According to DFT (PBEsol), a B2 PdCu(110) slab (14.7 Å thick layer) has a workfunction of 5.16 eV.
According to PW91, a LaAu2Si2(100) slab (I4/mmm) (8.8 Å thick layer) has an electronic DOS in a window of about ±0.2 eV centered on the Fermi energy of 0.527 states/eV per atom.
At the DFT (PBE) level, B at the N position in Zr2AlN MAX phase (sublattice concentration 1/8) shows a ΔE_sub of 2.25 eV.
At the DFT (PBEsol) level, a Heusler LiPd2Ge(110) slab (8.5 Å thick layer) shows a workfunction of 4.29 eV.
According to r2SCAN meta-GGA, a SiGe(11-20) slab (P-3m1) (H-terminated 9.9 Å slab) (remark: doubtful: it includes the strain energy of another functional's geometry) has a surface energy referenced to the bulk and molecular H2 of 0.246 J/m^2.
According to DFT (PBE), VWSi4 (C2/m) has a formation energy from the elements of -0.38 eV per atom.
According to DFT (PBE), a CoNiGeSi(010) slab (Pmn21) (5.3 Å thick layer) has an electronic DOS in a window of about ±0.2 eV centered on the Fermi energy of 1.060 states/eV per atom.
According to DFT (PBE), Ca4CdO5 (Immm) (remark: doubtful: it includes the strain energy of another functional's geometry) has a formation energy from the elements of -2.57 eV per atom.
At the PBE+D3(BJ) level, I substituting for Te (site 2 of 3) in W4Se5Te3 (P3m1) (1 in 9) (remark: doubtful) shows an average bond length at the dopant site (3 nearest neighbors) of 2.783 Å.
According to MEAM (force field), a Pt3Cu(110) slab (Pmmm) (4.5 Å thick layer) has a surface energy per unit area of 1.66 J/m^2.
According to r2SCAN meta-GGA, InGa5Al2P6Sb2 (Fmm2) has a D_calc of 4.293 g/cm3, a mean nearest-neighbor separation of 2.426 Å, a cell length a of 8.040 Å, a length of lattice vector b of 8.042 Å, a lattice constant c of 22.66 Å and an average distance d_avg from Ga to the 4 nearest atoms of 2.473 Å.
At the DFT (PBE) level, Cl at the O position in monteponite (CdO) (sublattice concentration 1/16) (remark: doubtful) shows a ΔE_sub of 1.45 eV.
According to HSE06@PBE, a layered hexagonal AlN(10-10) slab (14.3 Å thick layer) has a calculated electronic band gap of 2.85 eV. When bulk AlN (wurtzite, P63mc) is measured, the band gap is 6.2 eV (298 K).
According to HSE06@PBE, a zircon-type BNbO4(110) slab (8.8 Å thick layer) has a calculated min. direct gap of 4.784 eV.
According to DFT-LDA, an atomically thin sheet of WSeTe (P63mc) (layer count 4) (remark: doubtful) has an electron affinity (EA) of 5.54 eV.
According to r2SCAN meta-GGA, the (100) surface of LaRhGe3 (I4mm) (4.4 Å film) has a mean nearest-neighbor separation of 2.611 Å, a slab thickness between the outermost nuclei of 2.630 Å and a smallest interatomic separation of 2.448 Å.
According to r2SCAN+D3(BJ), an atomically thin sheet of As (Cmce) (1 monolayer) has an ionization potential (IP) of 4.88 eV.
According to DFT (PBE), a body-centered cubic Au(110) slab (6.9 Å thick layer) has an electronic DOS in a window of about ±0.2 eV centered on the Fermi energy of 0.295 states/eV per atom.
According to DFT-LDA, the neutral O vacancy (next to 1 Pb and 3 Sn) in PbSnO2 (Pmm2) (pure-element reservoirs, 24-atom supercell) (remark: doubtful: it includes the strain energy of another functional's geometry) has a ΔEf of 4.35 eV.
According to DFT (PBEsol), As at the Si position in Be4NiSi (F-43m) (sublattice concentration 1/8) has a cell length a of 5.961 Å, an average bond length at the dopant site (16 nearest neighbors) of 2.563 Å and a per-atom volume change ΔV/V0 of 1.341 %.
At the TPSS level, the neutral W vacancy (next to 6 Se) in W2SSe3 (P3m1) (pure-element reservoirs, 24-atom supercell) (remark: doubtful: it includes the strain energy of another functional's geometry) shows a ΔEf of 4.71 eV.
At the HSE06 hybrid DFT level, a w-BN(10-10) slab (6.6 Å thick layer) shows an electron affinity (EA) of 1.11 eV. As measured, BN (cubic, F-43m) has an electron affinity of -0.3 eV.
At the DFT (PBE) level, a (010) surface slab of Ba3Al2Si2 (~10 Å thick, outermost Ba replaced by Ca) shows an electronic DOS in a window of about ±0.2 eV centered on the Fermi energy of 0.641 states/eV per atom.
According to DFT-LDA, a MoCrSi2(001) slab (P21) (4.7 Å thick layer) (remark: doubtful: it includes the strain energy of another functional's geometry) has a surface energy per unit area of 2.52 J/m^2.